Simulation summary

Calculations on Ga on Al's site next to interstitial N in wurtzite AlN (P63mc) (in its lowest form at each charge) with hybrid DFT (HSE06) (remark: not checked against measurements) yield a hydrostatic strain-induced shift in formation energy for charge state q = +1 at ΔV/V = -1.5%, with EF at the valence band maximum of 272 meV, a hydrostatic strain-induced shift in formation energy for charge state q = +1 at ΔV/V = +1.5%, with EF at the valence band maximum of -263 meV, a strain-induced shift in formation energy under -2% in-plane biaxial strain on (001), q = +1, EF = E_VBM of 338 meV, a strain-induced shift in formation energy under +2% in-plane biaxial strain on (001), q = +1, EF = E_VBM of -335 meV, a change in defect formation energy at -1% strain under uniaxial stress along [100] for charge state +1, most favorable orientation, Fermi level at the VBM of 14 meV and a change in defect formation energy at +1% strain under uniaxial stress along [100] for charge state +1, most favorable orientation, Fermi level at the VBM of -79 meV.

With hybrid DFT (HSE06), we obtain for N on the O site next to Y on the Hf site (N_O–Y_Hf) in ferroelectric orthorhombic hafnium dioxide (energetically preferred configuration in each charge state) (remark: the supercell may bias an open shell's anisotropy; not checked against measurements) a hydrostatic strain-induced shift in formation energy for charge state q = +1 at ΔV/V = -1.5%, with EF at the valence band maximum of 241 meV, a hydrostatic strain-induced shift in formation energy for charge state q = +1 at ΔV/V = +1.5%, with EF at the valence band maximum of -239 meV, a strain-induced shift in formation energy under -2% in-plane biaxial strain on (001), q = +1, EF = E_VBM of 433 meV, a strain-induced shift in formation energy under +2% in-plane biaxial strain on (001), q = +1, EF = E_VBM of -401 meV, a ΔEf (q = +1, EF = E_VBM) at -1% strain under uniaxial stress along [100] of 18 meV and a ΔEf (q = +1, EF = E_VBM) at +1% strain under uniaxial stress along [100] of -19 meV.

Calculations on Si on the Al site next to Zr on the Al site (Si_Al–Zr_Al) in α-aluminium oxide (R-3c, No. 167) (energetically preferred configuration in each charge state) with hybrid DFT (HSE06) (remark: the pair may not be bound; not checked against measurements) yield a hydrostatic strain-induced shift in formation energy for charge state q = +2 at ΔV/V = -1.5%, with EF at the valence band maximum of 201 meV, a hydrostatic strain-induced shift in formation energy for charge state q = +2 at ΔV/V = +1.5%, with EF at the valence band maximum of -195 meV, a strain-induced shift in formation energy under -2% in-plane biaxial strain on (001), q = +2, EF = E_VBM of 626 meV, a strain-induced shift in formation energy under +2% in-plane biaxial strain on (001), q = +2, EF = E_VBM of -156 meV, a change in defect formation energy at -1% strain under uniaxial stress along [100] for charge state +2, most favorable orientation, Fermi level at the VBM of 106 meV and a change in defect formation energy at +1% strain under uniaxial stress along [100] for charge state +2, most favorable orientation, Fermi level at the VBM of -31 meV.

With hybrid DFT (HSE06), we obtain for Nb on the Ga site (Nb_Ga) in zinc-blende gallium monophosphide (F-43m, No. 216) (energetically preferred configuration in each charge state) (remark: not checked against measurements) a formation energy relative to the unstrained crystal at -1.5% hydrostatic volume strain, defect charge 0 of 63 meV, a formation energy relative to the unstrained crystal at +1.5% hydrostatic volume strain, defect charge 0 of -61 meV, a ΔEf at -2% biaxial strain in the (001) plane, lowest-energy defect orientation, q = 0 of 85 meV, a ΔEf at +2% biaxial strain in the (001) plane, lowest-energy defect orientation, q = 0 of -101 meV, a formation energy at -1% strain under [110] uniaxial stress relative to the unstrained crystal, charge state 0, energetically most favourable orientation of 21 meV and a formation energy at +1% strain under [110] uniaxial stress relative to the unstrained crystal, charge state 0, energetically most favourable orientation of -24 meV.

Calculations on C on the P site next to antisite P on the In sublattice (C_P–P_In) in zinc-blende indium monophosphide (F-43m, No. 216) (energetically preferred configuration in each charge state) with hybrid DFT (HSE06) yield a hydrostatic strain-induced shift in formation energy for charge state q = +1 at ΔV/V = -1.5%, with EF at the valence band maximum of -280 meV, a hydrostatic strain-induced shift in formation energy for charge state q = +1 at ΔV/V = +1.5%, with EF at the valence band maximum of 266 meV, a ΔEf at -2% biaxial strain in the (001) plane, lowest-energy defect orientation, q = +1, EF = E_VBM of -277 meV, a ΔEf at +2% biaxial strain in the (001) plane, lowest-energy defect orientation, q = +1, EF = E_VBM of 452 meV, a change in defect formation energy at -1% strain under uniaxial stress along [110] for charge state +1, most favorable orientation, Fermi level at the VBM of -44 meV and a change in defect formation energy at +1% strain under uniaxial stress along [110] for charge state +1, most favorable orientation, Fermi level at the VBM of 105 meV.

Calculations on P on the C site next to vanadium on the Si site in 4H-carborundum (energetically preferred configuration in each charge state) with hybrid DFT (HSE06) (remark: not checked against measurements) yield a formation energy relative to the unstrained crystal at -1.5% hydrostatic volume strain, defect charge 0 of 330 meV, a formation energy relative to the unstrained crystal at +1.5% hydrostatic volume strain, defect charge 0 of -323 meV, a formation enthalpy change of the defect in charge state 0 with -2% equibiaxial strain in the (001) plane of 1011 meV, a formation enthalpy change of the defect in charge state 0 with +2% equibiaxial strain in the (001) plane of -977 meV, a formation energy at -1% strain under [100] uniaxial stress relative to the unstrained crystal, charge state 0, energetically most favourable orientation of 193 meV and a formation energy at +1% strain under [100] uniaxial stress relative to the unstrained crystal, charge state 0, energetically most favourable orientation of -200 meV.

Calculations on Be on the B site next to a H interstitial defect (Be_B–H_i) in cubic boron monoarsenide (energetically preferred configuration in each charge state) with hybrid DFT (HSE06) (remark: the pair may not be bound; not checked against measurements) yield a hydrostatic strain-induced shift in formation energy for charge state q = -2 at ΔV/V = -1.5%, with EF at the valence band maximum of 162 meV, a hydrostatic strain-induced shift in formation energy for charge state q = -2 at ΔV/V = +1.5%, with EF at the valence band maximum of -162 meV, a ΔEf at -2% biaxial strain in the (001) plane, lowest-energy defect orientation, q = -2, EF = E_VBM of 84 meV, a ΔEf at +2% biaxial strain in the (001) plane, lowest-energy defect orientation, q = -2, EF = E_VBM of -735 meV, a change in defect formation energy at -1% strain under uniaxial stress along [110] for charge state -2, most favorable orientation, Fermi level at the VBM of -89 meV and a change in defect formation energy at +1% strain under uniaxial stress along [110] for charge state -2, most favorable orientation, Fermi level at the VBM of -210 meV.

Calculations on Ge on the Zr site next to Si on the Zr site (Ge_Zr–Si_Zr) in monoclinic zirconium oxide (P21/c, No. 14) (energetically preferred configuration in each charge state) with hybrid DFT (HSE06) (remark: the supercell may bias an open shell's anisotropy; not checked against measurements) yield a hydrostatic strain-induced shift in formation energy for charge state q = +1 at ΔV/V = -1.5%, with EF at the valence band maximum of -57 meV, a hydrostatic strain-induced shift in formation energy for charge state q = +1 at ΔV/V = +1.5%, with EF at the valence band maximum of 25 meV, a strain-induced shift in formation energy under +2% in-plane biaxial strain on (001), q = +1, EF = E_VBM of 171 meV, a ΔEf (q = +1, EF = E_VBM) at -1% strain under uniaxial stress along [100] of -34 meV and a ΔEf (q = +1, EF = E_VBM) at +1% strain under uniaxial stress along [100] of 20 meV.

Calculations on C on the Si site next to C on the Si site (C_Si–C_Si) in beta-trisilicon tetranitride (P63/m, No. 176) (energetically preferred configuration in each charge state) with hybrid DFT (HSE06) (remark: not checked against measurements) yield a hydrostatic strain-induced shift in formation energy for charge state q = -2 at ΔV/V = -1.5%, with EF at the valence band maximum of -200 meV, a hydrostatic strain-induced shift in formation energy for charge state q = -2 at ΔV/V = +1.5%, with EF at the valence band maximum of 178 meV, a strain-induced shift in formation energy under -2% in-plane biaxial strain on (001), q = -2, EF = E_VBM of -811 meV, a strain-induced shift in formation energy under +2% in-plane biaxial strain on (001), q = -2, EF = E_VBM of 653 meV, a change in defect formation energy at -1% strain under uniaxial stress along [100] for charge state -2, most favorable orientation, Fermi level at the VBM of -230 meV and a change in defect formation energy at +1% strain under uniaxial stress along [100] for charge state -2, most favorable orientation, Fermi level at the VBM of 32 meV.

Calculations on Ga on Hf's site next to N on O's site in HfZrO4 (Pc) (an ordered alloy, in its lowest form at each charge) with hybrid DFT (HSE06) (remark: not checked against measurements) yield a hydrostatic strain-induced shift in formation energy for charge state q = -2 at ΔV/V = -1.5%, with EF at the valence band maximum of 56 meV, a hydrostatic strain-induced shift in formation energy for charge state q = -2 at ΔV/V = +1.5%, with EF at the valence band maximum of -53 meV, a strain-induced shift in formation energy under -2% in-plane biaxial strain on (001), q = -2, EF = E_VBM of -29 meV, a ΔEf (q = -2, EF = E_VBM) at -1% strain under uniaxial stress along [100] of -41 meV and a ΔEf (q = -2, EF = E_VBM) at +1% strain under uniaxial stress along [100] of 32 meV.

With hybrid DFT (HSE06), we obtain for antisite Ga on the As sublattice next to Te on the As site (Ga_As–Te_As) in zinc-blende gallium monoarsenide (energetically preferred configuration in each charge state) a formation energy relative to the unstrained crystal at -1.5% hydrostatic volume strain, defect charge 0 of 120 meV, a formation energy relative to the unstrained crystal at +1.5% hydrostatic volume strain, defect charge 0 of -120 meV, a ΔEf at -2% biaxial strain in the (001) plane, lowest-energy defect orientation, q = 0 of 114 meV, a ΔEf at +2% biaxial strain in the (001) plane, lowest-energy defect orientation, q = 0 of -236 meV, a formation energy at -1% strain under [110] uniaxial stress relative to the unstrained crystal, charge state 0, energetically most favourable orientation of 0 meV and a formation energy at +1% strain under [110] uniaxial stress relative to the unstrained crystal, charge state 0, energetically most favourable orientation of -64 meV.

Calculations on Li on the Ga site next to Si on the Ga site (Li_Ga–Si_Ga) in monoclinic gallia (energetically preferred configuration in each charge state) with hybrid DFT (HSE06) (remark: not checked against measurements) yield a hydrostatic strain-induced shift in formation energy for charge state q = -1 at ΔV/V = -1.5%, with EF at the valence band maximum of -31 meV, a hydrostatic strain-induced shift in formation energy for charge state q = -1 at ΔV/V = +1.5%, with EF at the valence band maximum of 16 meV, a strain-induced shift in formation energy under -2% in-plane biaxial strain on (001), q = -1, EF = E_VBM of -57 meV, a strain-induced shift in formation energy under +2% in-plane biaxial strain on (001), q = -1, EF = E_VBM of -131 meV, a ΔEf (q = -1, EF = E_VBM) at -1% strain under uniaxial stress along [100] of 7 meV and a ΔEf (q = -1, EF = E_VBM) at +1% strain under uniaxial stress along [100] of -15 meV.

Calculations on Zr on La's site next to interstitial O in hexagonal La2O3 (P-3m1) (in its lowest form at each charge) with hybrid DFT (HSE06) (remark: not checked against measurements) yield a hydrostatic strain-induced shift in formation energy for charge state q = +1 at ΔV/V = -1.5%, with EF at the valence band maximum of 41 meV, a hydrostatic strain-induced shift in formation energy for charge state q = +1 at ΔV/V = +1.5%, with EF at the valence band maximum of -45 meV, a strain-induced shift in formation energy under -2% in-plane biaxial strain on (001), q = +1, EF = E_VBM of -76 meV, a strain-induced shift in formation energy under +2% in-plane biaxial strain on (001), q = +1, EF = E_VBM of 105 meV, a change in defect formation energy at -1% strain under uniaxial stress along [100] for charge state +1, most favorable orientation, Fermi level at the VBM of -37 meV and a change in defect formation energy at +1% strain under uniaxial stress along [100] for charge state +1, most favorable orientation, Fermi level at the VBM of -25 meV.

Calculations on Be on the Ga site next to a Ga vacancy (Be_Ga–V_Ga) in wurtzite gallium mononitride (energetically preferred configuration in each charge state) with hybrid DFT (HSE06) (remark: the spin is unsure; not checked against measurements) yield a hydrostatic strain-induced shift in formation energy for charge state q = -1 at ΔV/V = -1.5%, with EF at the valence band maximum of -74 meV, a hydrostatic strain-induced shift in formation energy for charge state q = -1 at ΔV/V = +1.5%, with EF at the valence band maximum of 49 meV, a strain-induced shift in formation energy under -2% in-plane biaxial strain on (001), q = -1, EF = E_VBM of -262 meV, a strain-induced shift in formation energy under +2% in-plane biaxial strain on (001), q = -1, EF = E_VBM of -62 meV, a change in defect formation energy at -1% strain under uniaxial stress along [100] for charge state -1, most favorable orientation, Fermi level at the VBM of -88 meV and a change in defect formation energy at +1% strain under uniaxial stress along [100] for charge state -1, most favorable orientation, Fermi level at the VBM of -34 meV.

Calculations on Zn at a substitutional site next to a F interstitial defect (Zn_Si–F_i) in diamond cubic elemental silicon (energetically preferred configuration in each charge state) with hybrid DFT (HSE06) (remark: the spin is unsure) yield a hydrostatic strain-induced shift in formation energy for charge state q = +1 at ΔV/V = -1.5%, with EF at the valence band maximum of 153 meV, a hydrostatic strain-induced shift in formation energy for charge state q = +1 at ΔV/V = +1.5%, with EF at the valence band maximum of -151 meV and a change in defect formation energy at +1% strain under uniaxial stress along [110] for charge state +1, most favorable orientation, Fermi level at the VBM of -71 meV.

With hybrid DFT (HSE06), we obtain for Pt on Ge's site in diamond-cubic Ge (Fd-3m) (in its lowest form at each charge) (remark: the spin is unsure) a hydrostatic strain-induced shift in formation energy for charge state q = -1 at ΔV/V = -1.5%, with EF at the valence band maximum of -5 meV, a hydrostatic strain-induced shift in formation energy for charge state q = -1 at ΔV/V = +1.5%, with EF at the valence band maximum of 2 meV, a ΔEf at -2% biaxial strain in the (001) plane, lowest-energy defect orientation, q = -1, EF = E_VBM of -319 meV, a ΔEf at +2% biaxial strain in the (001) plane, lowest-energy defect orientation, q = -1, EF = E_VBM of -383 meV, a change in defect formation energy at -1% strain under uniaxial stress along [110] for charge state -1, most favorable orientation, Fermi level at the VBM of -119 meV and a change in defect formation energy at +1% strain under uniaxial stress along [110] for charge state -1, most favorable orientation, Fermi level at the VBM of -137 meV.

Calculations on Bi on the Y site (Bi_Y) in cubic yttrium(III) oxide (Ia-3, No. 206) (energetically preferred configuration in each charge state) with hybrid DFT (HSE06) (remark: not checked against measurements) yield a hydrostatic strain-induced shift in formation energy for charge state q = -2 at ΔV/V = -1.5%, with EF at the valence band maximum of 234 meV, a hydrostatic strain-induced shift in formation energy for charge state q = -2 at ΔV/V = +1.5%, with EF at the valence band maximum of -232 meV, a ΔEf at -2% biaxial strain in the (001) plane, lowest-energy defect orientation, q = -2, EF = E_VBM of 237 meV, a ΔEf at +2% biaxial strain in the (001) plane, lowest-energy defect orientation, q = -2, EF = E_VBM of -457 meV, a change in defect formation energy at -1% strain under uniaxial stress along [110] for charge state -2, most favorable orientation, Fermi level at the VBM of 31 meV and a change in defect formation energy at +1% strain under uniaxial stress along [110] for charge state -2, most favorable orientation, Fermi level at the VBM of -97 meV.

With hybrid DFT (HSE06), we obtain for Au on the Zn site (Au_Zn) in zinc-blende ZnSe (energetically preferred configuration in each charge state) (remark: not checked against measurements) a formation energy relative to the unstrained crystal at -1.5% hydrostatic volume strain, defect charge 0 of 32 meV, a formation energy relative to the unstrained crystal at +1.5% hydrostatic volume strain, defect charge 0 of -30 meV, a ΔEf at -2% biaxial strain in the (001) plane, lowest-energy defect orientation, q = 0 of -29 meV, a ΔEf at +2% biaxial strain in the (001) plane, lowest-energy defect orientation, q = 0 of -146 meV, a formation energy at -1% strain under [110] uniaxial stress relative to the unstrained crystal, charge state 0, energetically most favourable orientation of -16 meV and a formation energy at +1% strain under [110] uniaxial stress relative to the unstrained crystal, charge state 0, energetically most favourable orientation of -39 meV.